Computed values

Q: What does PET-MAD-S 1.6 (machine-learned potential) give for Rb2ZrClI3Br2 [Cm, #8] (remark: doubtful: the cell and its end members may not have kept one structure)?
A: The energy of mixing from Rb2ZrClBr5 and Rb2ZrClI5 in the I4mm structure is -8.688 meV/atom.